{"compound": "Te₂SeO₇", "space_group": "No. 31", "method": "HSE06", "calculated VBM–CBM gap [eV]": 4.55}